Calculated properties

[HSE06] columbite-type MgV₂O₆: calculated least direct gap = 3.62 eV, calculated band gap with spin-orbit coupling = 3.56 eV
[r²SCAN] Cu2 La2 O5 (space group #84): gap slope with pressure = 1.4 meV/GPa, calculated gap slope with log volume = -0.20 eV, calculated least direct gap slope with log volume = -0.19 eV, log moment slope with log volume = 0.11, hydrostatic bulk modulus = 139 GPa
[r²SCAN] Al16 Ca6 Ir7 (space group #225): unscreened plasma energy of free electrons = 2.33 eV, lowest plasmon = 16.73 eV, plasmonic quality −ε1/ε2 at 633 nm = 0.26, sunlight absorbed by an opaque piece = 46 %, daylight through a 10 nm film = 39 %, mean interband ε2 from 800 to 2500 nm = 35
[r²SCAN] Al3 Ir2 Mg1 (space group #65): unscreened plasma energy of free electrons = 6.32 eV, least unscreened plasma energy over polarisations = 5.62 eV, lowest plasmon = 18.42 eV, plasmonic quality −ε1/ε2 at 633 nm = 0.95, sunlight absorbed by an opaque piece = 36 %, daylight through a 10 nm film = 64 %
[r²SCAN] In1 Sc2 Zr5 (space group #38): mean Bader basin volume (Sc) = 13.8 Å³, mean Bader basin volume (Zr) = 25.6 Å³, mean Bader basin volume (In) = 30.7 Å³
[r²SCAN] TlCmW₂O₈ (space group #15): calculated band gap with spin-orbit coupling = 2.67 eV
[HSE06] Be1 Ni1 O4 Pd1 (space group #74): calculated band gap = 1.50 eV
[r²SCAN+U shifted to the HSE06 gap] ε-FeO(OH): refractive index at long wavelengths = 2.15, electronic permittivity = 4.60, refractive index at 589 nm = 2.25, birefringence at long wavelengths = 0.081, birefringence at 589 nm = 0.106, Abbe number = 14; vs experiment: FeO(OH) (goethite, Pnma): refractive index 2.4 (at 589 nm), size of the birefringence 0.15 (at 589 nm)
[r²SCAN] Ca1 Ge4 O12 Y2 (space group #67): mean Bader charge (Ca) = 1.64 e, mean Bader charge (Y) = 2.32 e, mean Bader charge (Ge) = 2.48 e, mean Bader charge (O) = -1.35 e
[r²SCAN] Mg2 Pt9 Sc1 (space group #123): mean Bader charge (Sc) = 1.71 e, mean Bader charge (Mg) = 1.66 e, mean Bader charge (Pt) = -0.56 e
[r²SCAN+rVV10] Rb3 S6 Sm1 Tm2 (space group #12): hole mass (along a) = 0.64 m_e, hole mass (along b) = 0.64 m_e, hole mass (normal to the ab plane) = 4.5 m_e
[r²SCAN] Ge2 Ru3 Si1 Zr3 (space group #189): nearest neighbours (Ru–Si) = 2.46 Å, nearest neighbours (Ru–Ge) = 2.63 Å, nearest neighbours (Zr–Ge) = 2.75 Å
[r²SCAN] C1 Hf6 (space group #162): mean Bader basin volume (Hf) = 21.2 Å³, mean Bader basin volume (C) = 13.9 Å³
[r²SCAN shifted to the HSE06 gap] Cu2 S1 (space group #62): refractive index at long wavelengths = 3.18, electronic permittivity = 10.1, refractive index at 589 nm = 3.94, birefringence at long wavelengths = 0.241, birefringence at 589 nm = 0.544, onset of direct absorption at 1 per μm = 1.77 eV
[r²SCAN+rVV10 shifted to the HSE06 gap] GaSe2 (space group P1): refractive index at long wavelengths = 2.73, electronic permittivity = 7.47, refractive index at 589 nm = 3.08, birefringence at long wavelengths = 0.304, birefringence at 589 nm = 0.438, onset of direct absorption at 1 per μm = 2.19 eV
[r²SCAN] Be1 F6 K4 (space group #9): volume = 16.4 Å³/atom
[r²SCAN] C1 O1 Zr6 (space group #163): states at the Fermi level = 0.51 per eV per atom
[r²SCAN with spin–orbit coupling] CsCuZrSe3 (space group Cmcm): valence spin splitting = 0.00 meV, valence spin splitting coefficient α = 0.00 eV Å, conduction spin splitting = 0.00 meV, conduction spin splitting coefficient α = 0.00 eV Å
[r²SCAN] Co3Ta2Se8 (space group Pbam): states at the Fermi level per eV per atom of its element (Co 3d) = 0.42, states at the Fermi level per eV per atom of its element (Ta 5d) = 0.30, states at the Fermi level per eV per atom of its element (Se 4p) = 0.084
[r²SCAN+rVV10] Al1 K3 P4 Sr3 (space group #186): electron mass (in the ab plane) = 0.39 m_e, electron mass (along c) = 0.43 m_e
[r²SCAN+rVV10] La3Sb2S (space group Fddd): volume = 31.5 Å³/atom
[r²SCAN] Co12 Sc2 Si7 (space group #174): volume = 11.9 Å³/atom
[r²SCAN] Ag2 La8 N1 Ru1 (space group #2): electrons per atom (filled shells, Ag 4d) = 9.7, band centre from the Fermi level (filled shells, Ag 4d) = -5.21 eV, electrons per atom (filled shells, N 2p) = 3.9, band centre from the Fermi level (filled shells, N 2p) = -3.23 eV
[r²SCAN] F6 Hg1 Th1 (space group #225): energy above hull = 131 meV/atom, cohesive energy = 4.71 eV/atom, density = 4.88 g/cm³, formation energy with spin-orbit coupling = -3.240 eV/atom